First-principles data

[transition-state theory on HSE06-D3(BJ)//r2SCAN+rVV10] bare Si(100) surface with buckled (asymmetric) dimers ordered p(2×2), reaction SiMe3Cl → SiMe3* + Cl* (dissociative adsorption), 1.18 nm² surface cell (remark: r2SCAN+rVV10 missed its lab check on barriers): log₁₀ of the first-order rate constant for reaction from the adsorbed state, in s⁻¹, at 400 °C = 9.1